First-principles data

Calculations on the (100) surface of Mn3Ga2Al2 (C2/m) (4.0 Å film) with LDA yield an electronic density of states near the Fermi level (within about 0.2 eV) of 0.993 states/eV per atom, a degree of spin polarisation around E$_{F}$ of -49.23 % and a largest local spin magnetic moment μ$_{spin}$ of 3.680 Bohr magnetons. Calculations on the (110) surface of VW2Cr3 (P4/mmm) (6.3 Å film) with r2SCAN yield a surface energy of 3.6 J/m². With LMBJ, we obtain for Sr2CuP2O8 (C2/m) (remark: not the ground state) a largest local spin magnetic moment μ$_{spin}$ of 0.820 Bohr magnetons. With HSE06, we obtain for AuClTe₂ (010) (Cm, #8) (thickness t = 8.0 Å) an E$_{vac}$ − E$_{VBM}$ of 6.1 eV. Calculations on a neutral vacant N site (next to 1 Ga, 1 Si and 2 Zn) in Ga$_{2}$Zn$_{3}$Si$_{3}$N$_{8}$ (No. 35) (32-atom cell) with PBEsol (remark: doubtful) yield a total magnetic moment per cell of 0.333 Bohr magnetons and a largest local spin magnetic moment μ$_{spin}$ of 0.037 Bohr magnetons. Calculations on a Mo$_{5}$Ta(10$\bar{1}$0) slab (No. 164) (7.7 Å film) with r²SCAN+D3(BJ)-ATM+SOC (remark: doubtful: it includes the strain energy of another functional's geometry) yield a surface energy of 3.5 J/m². With WC, we obtain for a neutral vacant In site (next to 3 As and 1 Sb) in ordered InAs$_{0.75}$Sb$_{0.25}$ (No. 25) (32-atom cell) a calculated energy of the lowest unoccupied state relative to the highest occupied state of 0.000 eV. Calculations on the (0001) surface of MgCu2Zn4 (R-3m) (12.4 Å film) with r2SCAN yield a work function Φ of 3.9 eV. Calculations on AlCuPt$_{2}$ (No. 123) with BEEF-vdW yield a calculated band gap E$_{g}$ of 0.0 eV. Calculations on a Bi-for-Nd substitution in TlNdS$_{2}$ (No. 166) (1 in 7) with PBEsol (remark: doubtful: the cells may be in different spin or electronic states, so their differences needn't come from the stated change) yield a lattice constant a of 4.104 Å, a c of 21.78 Å, an average distance from the dopant site to its 6 nearest neighbors of 2.823 Å and a change in average atomic volume of 0.512 %. With PBEsol, we obtain for a neutral Ca vacancy in CaYRh2 (P4/mmm) (32-atom cell, from the pure elements) a formation enthalpy of 3.3 eV. With HSE06, we obtain for a MnNaRb$_{2}$O$_{4}$(010) slab (No. 11) (14.9 Å film) an E$_{vac}$ − E$_{CBM}$ of 2.0 eV. With PBEsol, we obtain for the (001) surface of Sc2InN (Cmcm) (6.7 Å film) a surface energy of 1.1 J/m². Calculations on Ti4Fe2PdPtSb4 (I-4) with GW (G₀W₀@HSE06) yield a calculated band gap E$_{g}$ of 1.1 eV. Calculations on SnPbTe$_{2}$ (No. 160) with MS2 (remark: doubtful: it includes the strain energy of another functional's geometry) yield an E$_{f}$ of -0.3 eV atom⁻¹. Calculations on a N-for-O substitution (site 3 of 3) in WPO$_{5}$ (No. 15) (1 in 20) with HSE06 yield an energy of substitution of 2.2 eV.